{"compound": "indium gallium zinc oxide InGaZnO4", "space_group": "P2/m", "system": "Au_Ga center, Ga and Zn ordered in rows, charge -1, spin 1/2, about Cs symmetry, nucleus: O with 2 Zn at 1.90 Å, 1 Ga at 1.94 Å and 1 Au at 2.35 Å, 2.35 Å from the atom with the most spin", "method": "HSE06", "principal ¹⁷O hyperfine value (smallest in size) [MHz]": -18.5, "principal ¹⁷O hyperfine value (middle in size) [MHz]": -18.8, "principal ¹⁷O hyperfine value (largest in size) [MHz]": -49.5, "core-polarization part of the isotropic ¹⁷O hyperfine coupling [MHz]": 8.18}
{"compound": "alpha-Al2O3", "system": "Re_Al center, charge +1, spin 3/2, about C3 symmetry, nucleus: O with 4 Al at 1.82 to 1.98 Å, 3.85 Å from the atom with the most spin, mean of 3 alike", "method": "DD-PBE0 on HSE06 geometries", "isotropic ¹⁷O hyperfine coupling a [MHz]": -1.09, "axial ¹⁷O hyperfine coupling b (A∥ = a + 2b) [MHz]": -0.32, "quadrupole coupling eQVzz/h of ¹⁷O [MHz]": 2.29, "net spin on the atom (in its Voronoi cell) [electrons]": 0.003}
{"compound": "post-reactive complex in the gas-phase reaction of Pt(CH2CHCH2)2 with HBr to give Pt(CH2CHCH2)Br and CH3CHCH2", "system": "S = 0", "method": "ωB97X-D3(BJ)", "H-C distance (bond that the reaction forms) [Å]": 1.10, "H-C Mayer bond order (bond that the reaction forms)": 0.96}
{"compound": "Ge(111):H, one H on each top Ge atom, after substituting Cl for 4.8 H per nm²", "system": "removal of one surface atom as GeCl(g), 1.25 nm² supercell", "method": "HSE06//r²SCAN+rVV10", "remark": "not checked against measurements; an upper bound; its electronic state is in doubt", "removal energy (at the easiest site found, with any ligands taken from the surface) [eV]": 4.59}
{"compound": "amorphous La2Si2O7", "system": "one triplet O2 molecule", "method": "PBE0-D3(BJ) on r²SCAN+rVV10 geometries", "remark": "not checked against measurements; a learned potential made the glass; the search can miss sites where the gas takes an electron or reacts; in some cells one of the path's saddles is unconfirmed, so the barrier may be too low, or a lower path may be missing, or the barrier is only a lower bound for its path", "barrier to permeation (highest point of the easiest path through the glass, relative to the free gas, median over 5 cells) [eV]": 2.17, "barrier to diffusion (highest point of the easiest path through the glass, relative to the lowest site, median over 5 cells) [eV]": 1.80}
{"compound": "RhCl(CO)2 on Rh(111) with 15.9 preadsorbed Zn atoms per nm²", "system": "supercell area of 1.01 nm²", "method": "rev-vdW-DF2", "remark": "it may split as it lands", "net Bader charge on the adsorbate [e]": -0.80, "work function change on adsorption [eV]": 0.78, "highest harmonic wavenumber of the adsorbate [cm-1]": 1994}
{"compound": "pristine (001) facet of monoclinic-phase HfO2", "system": "ordered monolayer of the carboxylic acid C7HF5O2 (R-COOH → RCOO* + H*, R = pentafluorophenyl, H* on a surface anion), Γ = 2.53 molecules nm⁻², 2/cell", "method": "optB88-vdW on rev-vdW-DF2 geometries", "remark": "this kind of calculation missed its lab check; such changes were mostly too negative; the surface may rebuild to a lower form; includes a rearrangement of the surface", "change in work function on coating (the step in the vacuum level, with no band bending) [eV]": -0.88}
{"compound": "initially clean m-ZrO2(001) after O → 2 F exchange at 8.4 O/nm² (rearranged structure)", "system": "1.07 nm² supercell", "method": "r²SCAN+rVV10", "remark": "a rebuilt layer, which a real surface needn't reach", "number of broken back bonds in the cell": 1}
{"compound": "bare Mo(110) slab", "system": "C atom (bonded to H and C, and to 3 Mo of the surface; one of 2 alike) of intact adsorbed C2H2, adsorbate coverage of 0.89 per nm²", "method": "r²SCAN ΔSCF on r²SCAN+rVV10 geometries", "core-level C 1s binding energy (from the Fermi level, calibrated to one measured line) [eV]": 283.54}
{"compound": "isolated slab with 6 metal-atom layers built from bulk P42/nmc Hf0.5Zr0.5O2 in the (101) orientation", "system": "indexed on a 3.6 × 3.6 × 5.2 Å cell, Hf and Zr in alternate planes, with 2 H2O taken up on each face, doped with 2 N for O and 1 O vacancy per 45 Å² cell, dopants in the middle layers", "method": "r²SCAN on r²SCAN+rVV10 geometries", "remark": "not checked against measurements", "solution energy (taking up NH3 and giving off H2O) [eV per N]": 2.697}
{"compound": "beta-Ga2O3", "space_group": "C2/m", "system": "interstitial O, net spin 0 μB at charge 0 and 1 μB at charge -1, in a metastable form at charge 0", "method": "HSE06", "remark": "one charge is never the lowest (negative U); from an extrapolated curve; such values missed their lab check", "relaxation energy (charge -1, from the geometry of charge 0) [eV]": 4.50}
{"compound": "amorphous Ga-Zn-O with Ga:Zn = 1:1", "system": "O atom (neighbours Ga at 1.87 Å (which has 4 O), Zn at 1.97 Å (4 O), Zn at 2.05 Å (4 O), Zn at 2.07 Å (4 O)), quenched, defect-free, sample ID 7, 1 eV broadening applied, energy calibrant: measured ZnO peak", "method": "r²SCAN with a full core hole", "remark": "not checked against measurements; a learned potential made the glass", "peak cross-section of the O K-edge absorption (the only peak) [Mb]": 1.27}